{"formula": "2×1-reconstructed Si(100) slab with both atoms of every dimer singly H-terminated", "case": "Al atom (in C2H6Al; bonded to 2 C, and to Si of the surface) of reacted AlHMe2 (inserted into a surface Si-Si bond), coverage 0.85 × 10¹⁴ cm⁻²", "xc": "PBEsol ΔSCF on r2SCAN+rVV10 geometries", "remark": "its lab check passed, but had no case like this; its calibration, in a metal, may not carry over; other products may be lower", "Al 2p3/2 core-level binding energy (CLBE, from the surface's pre-adsorption vacuum level, aligned to one measured peak) [eV]": 77.54}
{"formula": "Zr-alloyed SrTiO₃ perovskite with 1 Zr on the Ti sublattice per 8 formula units", "case": "stress-free, space group R3, pseudocubic axes a ≤ b ≤ c", "xc": "GGA-PBEsol", "remark": "the same calculation in r2SCAN+rVV10 missed its lab check; the cell is polar, so this may be a frozen ferroelectric's response; omits the quantum motion that keeps real SrTiO3 non-polar", "frequency of the soft mode polarized along a [cm-1]": 137, "frequency of the b-polarised soft phonon [cm-1]": 137, "frequency of the c-polarised soft phonon [cm-1]": 137, "fraction of the a-axis ionic permittivity due to the soft mode": 0.22, "relative contribution of the soft mode to the lattice dielectric constant along b": 0.22, "soft-mode fraction of the ionic dielectric constant along c": 0.22}
{"formula": "InGaZnO₄ (R3m) containing 1.4×10²¹ cm⁻³ of Sn_Zn defects (11.1% of Zn sites)", "case": "crystalline, Ga and Zn in distinct layers, ordered neutral dopants, lattice constants fixed at pristine r2SCAN values, SOC neglected", "xc": "LAK on r2SCAN geometries", "remark": "not checked against measurements; its carriers just fill a band of the ordered array, and might be free in a random alloy", "doping-induced shift of the lowest level of the split conduction band edge [eV]": -0.314, "spectral weight of the lowest sublevel of the split CBM [%]": 90, "E(2nd-lowest split CBM level, doped) − E_CBM(undoped) [eV]": 1.669, "Bloch spectral weight of the next-to-lowest level of the split CB edge [%]": 9}
{"formula": "the gas-phase dissociative electron attachment e⁻ + GaH2(OMe) → GaH2⁻ + OCH3", "xc": "PBE0-D3(BJ)//ωB97X-D3(BJ)", "remark": "not checked against measurements", "thermochemical onset at 0 K [eV]": 2.68}